When WMo3N4 in P-3m1 (+1.5% biaxial strain in the (0001) plane) is calculated with DFT (PBE), the V/N is 10.3 Å³/atom.

When ScYN2 (scandium yttrium nitride) in P3m1, No. 156 is calculated with MS2, the V/N is 15.3 Å³/atom.

We ran rigid-ion Morse (force field) on ordered Sr0.5Ca0.5Zr0.5Ti0.5O3 in I-4, No. 82 (ε_[100] = +2%, uniaxial) and found that its V/N is 12.8 Å³/atom.

When Fe3Co2O5 (iron cobalt oxide) in R-3m, No. 166 (ε_[0001] = -1.5%, uniaxial) is calculated with DFT (PBEsol), the V/N is 9.4 Å³/atom.